DFT results

compound & symmetry & functional & remark & result \\
\hline
Ge$_{6}$S$_{2}$SeTe$_{3}$ & C2/m & PBEsol & - & cell volume per atom 23 Å3/atom \\
Fe$_{8}$Ti$_{3}$Mg & R3m & PBEsol & doubtful & density of states within about 0.4 eV of the Fermi energy 0.960 states/eV per atom; spin polarization near the Fermi level -3.03 %; largest single-site spin moment (m$_{max}$) 1.604 μB \\